Within GGA-PBE, Cu5NiAl2 [Pn-3m] is found to have a formation energy of -0.2 eV atom⁻¹.
Mn$_3$Co$_2$Ni$_7$ [P2/m] was studied in r2SCAN meta-GGA, where its formation energy equals -0.2 eV atom⁻¹.